DFT results

According to PBEsol, Ni2GeSi (space group Pmc21, No. 26) (biaxial ε∥ = +3%, (010) plane) has an average DOS within approximately ±0.2 eV of the Fermi level of 0.257 states/eV per atom, an E(ε) − E(0) of 16.71 meV atom⁻¹ and a mean in-plane stress σ∥ (positive = tensile) of 6.756 GPa.
According to r2SCAN, an isolated sheet of PdNb2S3Se3 (biaxial in-plane strain ε = +4.8%) has an average DOS within approximately ±0.2 eV of the Fermi level of 0.136 states/eV per atom, an E(ε) − E(0) of 49.83 meV atom⁻¹ and a mean in-plane stress (σxx + σyy)/2 (negative in compression) of 4.420 N/m.
At the LDA level, titanium tantalum silicide (TiTaSi2) (space group P-6m2, No. 187) (biaxially strained by -3.6% in the (010) plane, cell otherwise fixed) shows an average DOS within approximately ±0.2 eV of the Fermi level of 0.461 states/eV per atom and an average electron speed at the Fermi level of 5.940 10⁵ m/s.
At the PBEsol level, intermetallic Cu2CoPtAl4 (space group Cmmm, No. 65) (biaxial ε∥ = -2%, (100) plane) shows an average DOS within approximately ±0.2 eV of the Fermi level of 0.389 states/eV per atom, a DOS spin polarization near EF of -9.79 %, a largest on-site spin moment of 0.317 μ_B, an E(ε) − E(0) of 2.690 meV atom⁻¹ and a mean in-plane stress σ∥ (positive = tensile) of -1.426 GPa.
According to r2SCAN, intermetallic AgMgAuSn (space group F-43m, No. 216) (at p = 3 GPa) has an average DOS within approximately ±0.2 eV of the Fermi level of 0.270 states/eV per atom and an average electron speed at the Fermi level of 9.160 10⁵ m/s.
According to revPBE+SOC, Li2AlPTe (space group P4/mmm, No. 123) has an average DOS within approximately ±0.2 eV of the Fermi level of 0.210 states/eV per atom.
According to PBE, zirconium niobium oxide (Zr2NbO6) (space group P-3m1, No. 164) (biaxial ε∥ = +3%, (0001) plane) has an average DOS within approximately ±0.2 eV of the Fermi level of 0.657 states/eV per atom and a mean in-plane stress σ∥ (positive = tensile) of 7.252 GPa.
At the PBEsol level, HfWN2 (space group P-6m2) (-1.2% uniaxial strain along [0001]) shows an average DOS within approximately ±0.2 eV of the Fermi level of 0.182 states/eV per atom, an average electron speed at the Fermi level of 2.715 10⁵ m/s, an E(ε) − E(0) of 3.069 meV atom⁻¹ and a σ_uniaxial (tensile > 0) of -7.209 GPa.
According to PW91, intermetallic MnCoPd3Ni3 (space group P-4m2, No. 115) (biaxial ε∥ = +1.5%, (100) plane) has an average DOS within approximately ±0.2 eV of the Fermi level of 1.039 states/eV per atom, a DOS spin polarization near EF of -61.66 % and a largest on-site spin moment of 3.513 μ_B.
According to PBE+D3(BJ), MoReS3Se (space group P3m1) has an average DOS within approximately ±0.2 eV of the Fermi level of 0.407 states/eV per atom.
According to PBE+D3(BJ), titanium indium bismuth arsenide (TiIn2Bi2As) (space group P-6m2, No. 187) (remark: not the ground state) has an average DOS within approximately ±0.2 eV of the Fermi level of 0.589 states/eV per atom, a DOS spin polarization near EF of 80.94 % and a largest on-site spin moment of 1.046 μ_B.
According to LAK, dhcp Pd (space group P63/mmc) has an average DOS within approximately ±0.2 eV of the Fermi level of 2.270 states/eV per atom and an average electron speed at the Fermi level of 2.099 10⁵ m/s.
At the LAK level, InGaNSb (space group P3m1, No. 156) (biaxial ε∥ = -1%, (0001) plane) shows an average DOS within approximately ±0.2 eV of the Fermi level of 0.187 states/eV per atom.
According to PBE, TaNbS2F4 (space group P4/mmm, No. 123) has an average DOS within approximately ±0.2 eV of the Fermi level of 0.438 states/eV per atom.
According to WC, L21 Co2MnGa has an average DOS within approximately ±0.2 eV of the Fermi level of 0.534 states/eV per atom, an average electron speed at the Fermi level of 1.953 10⁵ m/s, a DOS spin polarization near EF of 78.10 % and a largest on-site spin moment of 2.595 μ_B. In the lab, it shows an ordered moment of 3 μB (L21, for Mn).
According to PBEsol, VWGe2Si2 (space group P4/mmm) has an average DOS within approximately ±0.2 eV of the Fermi level of 0.346 states/eV per atom.
According to PBEsol, ZrTiGeSi3 (space group C2, No. 5) (biaxial ε∥ = +1%, (001) plane) has an average DOS within approximately ±0.2 eV of the Fermi level of 0.343 states/eV per atom.
At the PBEsol level, Heusler TiAlRu2 shows an average DOS within approximately ±0.2 eV of the Fermi level of 0.878 states/eV per atom, an average electron speed at the Fermi level of 3.385 10⁵ m/s, a polycrystalline shear modulus in the Voigt-Reuss-Hill approximation of 100.7 GPa, an aggregate Young's modulus Y (VRH) of 263.5 GPa, an elastic constant C11 of 360.2 GPa and an elastic constant C12 of 163.2 GPa.
According to LDA, Na3In (space group I4/mmm) (at 6 GPa) has an average DOS within approximately ±0.2 eV of the Fermi level of 0.476 states/eV per atom and an average electron speed at the Fermi level of 6.329 10⁵ m/s.
At the PBEsol+SOC level, niobium molybdenum carbide (NbMoC2) (space group Pmm2, No. 25) (biaxial ε∥ = -0.5%, (001) plane) shows an average DOS within approximately ±0.2 eV of the Fermi level of 0.635 states/eV per atom and an average electron speed at the Fermi level of 3.526 10⁵ m/s.
According to PBEsol, diruthenium phosphide (space group Fm-3m, No. 225) has an average DOS within approximately ±0.2 eV of the Fermi level of 1.229 states/eV per atom and an average electron speed at the Fermi level of 4.994 10⁵ m/s.
According to PBE, cesium thallium bromide (CsTlBr3) (space group Pm-3m, No. 221) (+3% [110] uniaxial strain) has an average DOS within approximately ±0.2 eV of the Fermi level of 0.245 states/eV per atom, an E(ε) − E(0) of 1.671 meV atom⁻¹ and a σ_uniaxial (tensile > 0) of 0.464 GPa.
According to PBE, Co6GeSi2 (space group P-62m, No. 189) has an average DOS within approximately ±0.2 eV of the Fermi level of 0.872 states/eV per atom, a DOS spin polarization near EF of -52.76 % and a largest on-site spin moment of 1.175 μ_B.
According to PBE, intermetallic Ni6CuAl (space group P4/mmm, No. 123) has an average DOS within approximately ±0.2 eV of the Fermi level of 1.022 states/eV per atom, a DOS spin polarization near EF of -40.80 % and a largest on-site spin moment of 0.456 μ_B.
At the PBEsol level, magnesium titanium oxide (MgTi2O4) (space group I4/mmm, No. 139) shows an average DOS within approximately ±0.2 eV of the Fermi level of 0.556 states/eV per atom, a DOS spin polarization near EF of 95.03 % and a largest on-site spin moment of 0.971 μ_B.
At the PBE level, Sn4Ge5C (space group R3m, No. 160) shows an average DOS within approximately ±0.2 eV of the Fermi level of 0.193 states/eV per atom.
According to PBE, Nb3Co3Ge2Si (space group P-62m, No. 189) (biaxial ε∥ = -1%, (10-10) plane) has an average DOS within approximately ±0.2 eV of the Fermi level of 0.699 states/eV per atom, a DOS spin polarization near EF of 7.23 % and a largest on-site spin moment of 0.500 μ_B.
At the PW91 level, tin germanide (SnGe) (space group P63mc, No. 186) (+1.2% [0001] uniaxial strain) shows an average DOS within approximately ±0.2 eV of the Fermi level of 0.048 states/eV per atom, an E(ε) − E(0) of 1.289 meV atom⁻¹ and a σ_uniaxial (tensile > 0) of 1.152 GPa.
At the r2SCAN level, Nb2S2SeTe (space group P3m1, No. 156) shows an average DOS within approximately ±0.2 eV of the Fermi level of 0.964 states/eV per atom.
At the PBEsol level, manganese magnesium indium carbide (Mn6MgInC2) (space group Fm-3m, No. 225) (FM spin arrangement) shows an average DOS within approximately ±0.2 eV of the Fermi level of 0.967 states/eV per atom, a DOS spin polarization near EF of -40.79 % and a largest on-site spin moment of 1.618 μ_B.
According to PBE, intermetallic ZnTiPt2 (space group Fm-3m, No. 225) has an average DOS within approximately ±0.2 eV of the Fermi level of 0.695 states/eV per atom and an average electron speed at the Fermi level of 4.491 10⁵ m/s.
At the PBEsol level, copper aluminum oxide (space group I-42d, No. 122) (biaxial ε∥ = +0.8%, (001) plane) (remark: doubtful) shows an average DOS within approximately ±0.2 eV of the Fermi level of 0.101 states/eV per atom.